Simulation summary

DFT (LDA) run on Zr6Zn2P (P-62m, no. 189) (remark: doubtful: it includes the strain energy of another functional's geometry) finished: E_form = -0.51 eV per atom
PET-OMAD-S (machine-learned potential) run on Sc4AsTe3 (Cmmm, no. 65) finished: E_form = -1.30 eV per atom